{"formula": "VSnSe4", "sg": "C2/m", "xc": "N12", "net spin moment [μB/atom]": 0.10}
{"formula": "Y2CoNi4Si3", "sg": "P-4m2", "xc": "TASK", "net spin moment [μB/atom]": 0.26}
{"formula": "CoNi2Hg", "sg": "P4/mmm", "case": "with the lattice vectors of CoNi2Zn", "xc": "r2SCAN", "net spin moment [μB/atom]": 0.71}
{"formula": "Zr2FePd", "sg": "P4/mmm", "case": "magnetic ordering: 120° spiral", "xc": "LDA", "net spin moment [μB/atom]": 0.00}
{"formula": "MnPdSeS3", "sg": "Cm", "case": "uniaxially strained by -0.8% along [010]", "xc": "SCAN+rVV10", "net spin moment [μB/atom]": 0.49}
{"formula": "CsFeSb", "sg": "P4/nmm", "xc": "TASK", "net spin moment [μB/atom]": 0.00}
{"formula": "Ca2CuAgNiO2S2", "sg": "I-4m2", "xc": "LDA", "net spin moment [μB/atom]": 0.03}
{"formula": "VFeCoAu", "sg": "Pmmm", "xc": "WC", "remark": "doubtful", "net spin moment [μB/atom]": 0.24}
{"formula": "CuOF", "sg": "Pna21", "xc": "LDA", "net spin moment [μB/atom]": 0.00}
{"formula": "IrAl2BiO8", "sg": "Cmmm", "case": "on the lattice of IrIn2BiO8", "xc": "TM", "net spin moment [μB/atom]": 0.16}
{"formula": "CoFCl", "sg": "P21/m", "case": "magnetic ordering: 90° spiral", "xc": "LDA+U", "net spin moment [μB/atom]": 0.00}
{"formula": "U2CoPtPb", "sg": "Pmc21", "xc": "OFR2", "net spin moment [μB/atom]": 0.62}